Simulation summary

* In4TeSe2S [P3m1]: PBE+D4 elastic constant C33 40.88 GPa, elastic constant C44 9.61 GPa, Poisson's ratio (Hill average) 0.280
* potassium arsenite [R-3m]: DFT (PBEsol) elastic constant C33 164.5 GPa, elastic constant C44 46.52 GPa, Poisson's ratio (Hill average) 0.276, longitudinal speed of sound in a polycrystal 6.145 km/s, transverse speed of sound in a polycrystal 3.418 km/s, elastic Debye temperature 469.4 K
* MgZn2O3 [P63mc], keeping the CdZn2O3 lattice: DFT (PBEsol) elastic constant C33 163.9 GPa, elastic constant C44 41.18 GPa, Poisson's ratio (Hill average) 0.261, longitudinal speed of sound in a polycrystal 5.887 km/s, transverse speed of sound in a polycrystal 3.347 km/s, elastic Debye temperature 470.1 K
* Cu2InGaO4 [P-3m1]: DFT (PBE) elastic constant C33 368.4 GPa, elastic constant C44 23.16 GPa